hexagonal Lu2S (space group P6_3mc) was studied in DFT-PBEsol, where its enthalpy of formation equals -1.3 eV/atom.
Within SCAN, Y2Sc2InN5 (space group Immm) (remark: doubtful: it includes the strain energy of another functional's geometry) is found to have an enthalpy of formation of -1.6 eV/atom.
Within DFT-PBEsol, tetragonal LaAs2O4Br (space group P4/mmm) is found to have an enthalpy of formation of -1.7 eV/atom.
Within DFT (LDA), monoclinic Au2HgCl2Br2 (space group C2) (remark: doubtful: it includes the strain energy of another functional's geometry) is found to have an enthalpy of formation of -0.4 eV/atom.
tetragonal Ga5P2Sb3 (space group I-4m2) was studied in optB86b-vdW (remark: doubtful: it includes the strain energy of another functional's geometry), where its enthalpy of formation equals -0.2 eV/atom.
tetragonal LaCdAsO (space group P4/nmm) was studied in SevenNet-0 (machine-learned potential), where its enthalpy of formation equals -1.8 eV/atom.
MoTaNbAl9 (space group Fmm2) was studied in DFT-PBEsol, where its enthalpy of formation equals -0.3 eV/atom.
hexagonal Ca3Al4Ga2 (space group P-62m) was studied in MACE-MPA-0 (machine-learned potential), where its enthalpy of formation equals -0.3 eV/atom.
tetragonal HfRu2Si2 (space group I4/mmm) was studied in DFT-HSE06, where its enthalpy of formation equals -0.9 eV/atom.
Within r2SCAN+rVV10, monoclinic RbK2InCl4 (space group P2/m) is found to have an enthalpy of formation of -1.9 eV/atom.
Within PET-OMAD-S (machine-learned potential), monoclinic MoTa2VC2 (space group Pm) is found to have an enthalpy of formation of -0.5 eV/atom.
tetragonal MgZn4Te5 (space group I-4) was studied in PET-OMAD-S (machine-learned potential), where its enthalpy of formation equals -0.5 eV/atom.
Within DFT-HSE06, PbSi3CGe3 (space group Amm2) is found to have an enthalpy of formation of 0.5 eV/atom.
Within PET-MAD-S 1.6 (machine-learned potential), tetragonal SrAuSF (space group P4/nmm) is found to have an enthalpy of formation of -2.1 eV/atom.
YZrPtPd (space group F-43m) was studied in DFT-r2SCAN, where its enthalpy of formation equals -0.9 eV/atom.
Li2HgSnTeSe3 (space group Cm) was studied in DFT-HSE06 (remark: doubtful: it includes the strain energy of another functional's geometry), where its enthalpy of formation equals -0.7 eV/atom.